NiGaP (space group F-43m)
functional: DFT-PBEsol
phonon-limited resistivity at 300 K: 21 μΩ cm